Computed values

crystal & space group & case & method & average outward relaxation of the first-neighbor shell around the defect [Å] & maximum host-atom displacement Δr$_{max}$ [Å] \\
\hline
CaGa$_2$ & #194 & neutral missing gallium atom (v$_{\mathrm{Ga}}$), 24 atoms/cell & GGA-PBE & -0.045 & 0.369 \\